Crystal & Case & Method & Remark & Core-level Zr 3d5/2 binding energy (from the vacuum level of the adsorbate-free surface, calibrated to one measured line) [eV] \\
\hline
hydroxylated ($\bar{1}$11) surface of monoclinic ZrO$_2$ with 4.5 bridging OH groups per nm² & surface Zr atom (bonded to 6 O; 1.8 Å below the adsorbate-free surface's top heavy atom) beside intact adsorbed Ti(NMe2)4, coverage 0.75 per nm² & HSE06 ΔSCF on r²SCAN+rVV10 geometries & its lab check passed, but had no case like this; its calibration, in a metal, may not carry over; a bond of the surface opens; less sure for a transition metal in a compound & 186.29 \\